| compound | symmetry | case | method | result |
|---|---|---|---|---|
| cubic perovskite CaVO3 | - | using the SrVO3 cell parameters | DFT (r2SCAN) | mean nearest-neighbor separation 2.080 Å; mean Ca-site bond distance (CN = 12) 2.716 Å |
| orthorhombic Hg3AlSn4 | Cmmm | using the In3AlSn4 cell parameters | DFT-PBEsol | mean nearest-neighbor separation 3.121 Å; mean Hg-site bond distance (CN = 12) 3.355 Å |
| Ru6CoNi3 | P4mm | on the lattice of Fe6CoNi3 | DFT-PBEsol | mean nearest-neighbor separation 2.450 Å; mean Ru-site bond distance (CN = 12) 2.494 Å |
| HfSe3 | P21/m | +1.5% uniaxial strain along [010], other dimensions held | HSE06+D3 | mean nearest-neighbor separation 2.524 Å; shortest bond length from Se to its first coordination sphere 2.342 Å; maximum first-shell bond length around selenium 2.859 Å |